| crystal | case | method | remark | shortest Al–Cl bond length [Å] | maximum bond distance r_max(Al–Cl) [Å] | shortest Al–W_surf bond distance [Å] | d_max(Al–W_surf) [Å] | z − z(top heavy atom of the adsorbate-free surface) [Å] |
|---|---|---|---|---|---|---|---|---|
| clean W(110) | Al atom (in AlCl2; bonded to 2 Cl, and to 4 W of the surface) of the adsorbed product of the step AlCl3 → AlCl2* + Cl*, surface concentration Γ = 0.88 nm⁻² | r²SCAN+rVV10 | the product may have lower forms | 2.10 | 2.31 | 2.66 | 3.14 | 2.1 |